Formula  Space group  System  Method  Remark  Result
UPt₂In  No. 139  +3% biaxial strain in the (001) plane  DFT (r2SCAN)  doubtful: the run may have ended in a false, metastable or unconverged electronic or spin state  density of states within about 0.4 eV of the Fermi level 1.163 states/eV per atom; largest spin moment on one atom 2.188 μB; energy relative to the unstrained cell 36.80 meV/atom; mean in-plane stress, positive in tension 3.799 GPa
TiVSn₂S₈  No. 10  +2% biaxial strain in the (001) plane  MS-PBEl  doubtful: the cells may be in different spin or electronic states, so their differences needn't come from the stated change  density of states within about 0.4 eV of the Fermi level 0.221 states/eV per atom; spin polarisation near the Fermi level 54.13 %
LiScPdGe  P-43m  -1.5% biaxial strain in the (111) plane  hybrid DFT (HSE06)  -  density of states within about 0.4 eV of the Fermi level 0.341 states/eV per atom
ZrIrSi  Pnma  -  r²SCAN+SOC  -  density of states within about 0.4 eV of the Fermi level 0.499 states/eV per atom